DFT results

Task: estimate the DD-PBE0 on HSE06 geometries result for Sc substituting for Mg in magnesium oxide (MgO) (charge 0, spin 1/2, about D4h symmetry, nucleus: O with 5 Mg at 2.08 to 2.13 Å and 1 Sc at 2.14 Å, 2.14 Å from the atom with the most spin, mean of 2 alike).
Answer: Fermi contact hyperfine coupling a_iso of ¹⁷O 1.77 MHz, anisotropic part b of the ¹⁷O hyperfine interaction (A∥ = a_iso + 2b) -0.52 MHz, nuclear quadrupole coupling constant of ¹⁷O 0.94 MHz and ∫(ρ↑ − ρ↓) dV over the atom's Voronoi cell 0.002 electrons

Task: estimate the DFT-HSE06 result for the Li-Mg pair (Li_{Al}–Mg_{Al}) in aluminum nitride (AlN) (charge 0, spin 3/2, about Cs symmetry, nucleus: N with 3 Al at 1.86 to 1.87 Å and 1 Li at 2.03 Å, 3.08 Å from the atom with the most spin).
Answer: smallest-magnitude principal value of the ¹⁴N hyperfine tensor 3.05 MHz, principal component of A(¹⁴N) with the second-largest magnitude 3.43 MHz, principal ¹⁴N hyperfine coupling constant of largest magnitude 10.7 MHz and core-polarization contribution to the ¹⁴N isotropic hyperfine coupling constant -3.30 MHz